DFT results

According to HSE06, the iron-tin pair (Fe_Ga–Sn_Ga) in α-gallium nitride (charge 0, spin 2, about Cs symmetry, nucleus: Fe with 4 N at 2.00 to 2.10 Å, part of the defect and with the most spin) (remark: transition-metal guests' couplings missed their lab check; the orbital term is left out, and may be large) has a ⁵⁷Fe isotropic HFC constant of -13.5 MHz and an iron-57 axial hyperfine constant (A∥ − A_iso)/2 of 5.04 MHz.